When the reaction Si-H + HF → Si-F + H2 of one molecule with one Si-H bond in silicon-rich amorphous SiN:H network in which H makes up 13% of the atoms (Si₅₂N₅₆H₁₆ cell) (at one 1.48 Å bond picked as typical, with the attacked Si bonded to 1 H, 2 N and 1 Si, and the leaving H to 1 Si) is calculated with r2SCAN on r2SCAN+rVV10 geometries (remark: not checked against measurements; the glass is a bond-switching model), the insertion energy of the intact molecule from the gas phase to a site beside the bond in the empty glass is -0.62 eV.
We ran rev-vdW-DF2 on the reaction cyclo[CH2CH2CH2CH2CH2CH2CH2CH2]* → cyclo[CH2CH2CH2CH2CH2CH2CH2CH]* + H* on Ru(0001) (remark: not checked against measurements) and found that its reaction energy relative to isolated adsorbed species, without coadsorbate interactions is -0.15 eV.
When a C atom (in CH2O2; bonded to H and 2 O, and to C of the surface) of reacted HCOOH (turned into C2H5O2 (with CH3 from the slab, on Si)) on amorphous SiO2 with 2.1 OSiMe3 and 2.1 OH per nm² (at a coverage of 0.69/nm²) is calculated with r2SCAN ΔSCF on r2SCAN+rVV10 geometries (remark: its lab check passed, but had no case like this; one small patch, and a learned potential made the glass; the surface is metastable, as it has a lower form; other products may be lower), the C 1s core-electron binding energy (CEBE) from the adsorbate-free substrate's vacuum level on a scale anchored to one measured line is 292.65 eV.
When an isolated system of one neutral rhodium atom and one neutral iridium atom (lowest electronic state found, relative to the separated-atom limit) is calculated with scalar-relativistic Hartree-Fock (remark: not checked against measurements; lacks spin-orbit coupling, which matters here), the interaction energy at a separation of 1.1 Å is 150.9 eV, the interaction energy at a separation of 1.2 Å is 92.83 eV, the interaction energy at a separation of 1.3 Å is 57.81 eV, the interaction energy at a separation of 1.4 Å is 36.70 eV, the interaction energy at a separation of 1.5 Å is 23.29 eV and the interaction energy at a separation of 1.6 Å is 15.18 eV.